Task: estimate the PBEsol result for KCuH2O2 (C2) (at 5 GPa).
Answer: conduction-band effective mass 0.77 m0

Task: estimate the PBE result for alpha-NaS.
Answer: conduction-band effective mass 0.36 m0

Q: What does PBEsol give for hexagonal ZrSi$_2$C$_3$ (P6$_3$mc)?
A: The conduction-band effective mass is 0.48 m0.

Task: estimate the r2SCAN result for beta-Sn$_3$N$_4$ (P6$_3$/m).
Answer: conduction-band effective mass 0.11 m0

Q: What does PBEsol give for monoclinic ScInN$_2$ (C2/m) (ε$_{biax}$ = -0.8% in the (001) plane)?
A: The conduction-band effective mass is 0.38 m0.

Q: What does PBE give for rhombohedral KInS$_2$ (R-3m) (ε$_{biax}$ = -0.75% in the (0001) plane)?
A: The conduction-band effective mass is 0.22 m0.

Q: What does r2SCAN give for a freestanding sheet of PtS$_2$ (biaxially strained in plane by +2%)?
A: The conduction-band effective mass is 0.41 m0.

Task: estimate the r2SCAN result for cubic SrTiO3 (Pm-3m) (+2% biaxial strain in the (001) plane).
Answer: conduction-band effective mass 0.65 m0
Measurements on SrTiO3 (Pm-3m) find an electron mass of 1.3 m_e (density-of-states, degenerate n-type, Schottky barrier tunnelling).

Task: estimate the r2SCAN result for cubic Al$_3$InN$_4$ (Pm-3m) (at a pressure of 3 GPa).
Answer: conduction-band effective mass 0.36 m0

Task: estimate the PBEsol result for orthorhombic BaAg$_2$SnS$_4$ (I222) (ε$_{biax}$ = +1% in the (001) plane) (remark: doubtful: the gap is so narrow that the bands may be inverted).
Answer: conduction-band effective mass 0.30 m0

Q: What does LDA give for Zn5S3Se2 (R3m) (-1.2% uniaxial strain along [1-100])?
A: The conduction-band effective mass is 0.14 m0.

Task: estimate the PBE result for tetragonal Ca$_2$ZrHfO$_6$ (P4/mmm).
Answer: conduction-band effective mass 0.53 m0

Q: What does r2SCAN give for tetragonal SrAl$_2$TiO$_6$ (P4/mmm)?
A: The conduction-band effective mass is 0.99 m0.

Task: estimate the r2SCAN result for InGa4N5 (R3m).
Answer: conduction-band effective mass 0.12 m0

Task: estimate the PBEsol result for monoclinic InGa$_6$AlN$_8$ (Cm) (ε = +3% along [100], all other strain components zero).
Answer: conduction-band effective mass 0.15 m0

Task: estimate the r2SCAN result for a freestanding sheet of NaBiCl$_4$.
Answer: conduction-band effective mass 0.60 m0

Task: estimate the PBEsol+D3(BJ) result for monoclinic In$_4$AlP$_5$ (Cm) (ε = -2.25% along [010], all other strain components zero).
Answer: conduction-band effective mass 0.10 m0

Task: estimate the GFN1-xTB (tight binding) result for trigonal GeSi$_5$ (P3m1) (under uniaxial strain of -2% in the [0001] direction).
Answer: conduction-band effective mass 0.33 m0

Task: estimate the LDA result for trigonal WMoSeSTe$_2$ (P3m1) (under uniaxial strain of -1.6% in the [11-20] direction) (remark: doubtful).
Answer: conduction-band effective mass 0.53 m0

Q: What does mBJ give for monoclinic ZnSnO$_2$ (P2$_1$/m)?
A: The conduction-band effective mass is 0.49 m0.

Q: What does PBE+D3 give for monoclinic In$_2$GeSiO$_7$ (Cm) (ε$_{biax}$ = -2% in the (001) plane)?
A: The conduction-band effective mass is 0.30 m0.

Task: estimate the rSCAN result for trigonal CaZnSSe (P3m1).
Answer: conduction-band effective mass 0.22 m0

Q: What does TPSS give for orthorhombic Si$_2$P$_2$O (Cmc2$_1$) (+2% equibiaxial strain in (001), other strain components zero)?
A: The conduction-band effective mass is 0.48 m0.

Q: What does r2SCAN+D3(BJ) give for orthorhombic AlB$_3$N$_4$ (Imm2) (at a pressure of 3 GPa)?
A: The conduction-band effective mass is 0.56 m0.

Q: What does SCAN give for trigonal CdZnO$_2$ (P3m1)?
A: The conduction-band effective mass is 0.08 m0.

Task: estimate the rSCAN result for a freestanding sheet of SnO$_2$ (uniaxial strain of -1% in the sheet plane, transverse to the shortest primitive vector).
Answer: conduction-band effective mass 0.35 m0

Task: estimate the PBE result for monoclinic K$_3$GaSe$_3$ (P2$_1$/c) (ε$_{biax}$ = -4.5% in the (010) plane).
Answer: conduction-band effective mass 0.30 m0

Task: estimate the rev-vdW-DF2 result for cubic Na$_4$Br$_3$Cl (Pm-3m) (at a pressure of 1.5 GPa).
Answer: conduction-band effective mass 0.32 m0

Q: What does LDA give for AuGaGeSe4 (I-4)?
A: The conduction-band effective mass is 0.07 m0.

Task: estimate the r2SCAN+rVV10 result for rhombohedral In$_2$TeSe (R3m).
Answer: conduction-band effective mass 0.09 m0

Task: estimate the PBEsol result for T1-phase NaNbO$_3$ (remark: doubtful).
Answer: conduction-band effective mass 0.45 m0

Q: What does PBE give for a freestanding sheet of InCl$_3$?
A: The conduction-band effective mass is 0.77 m0.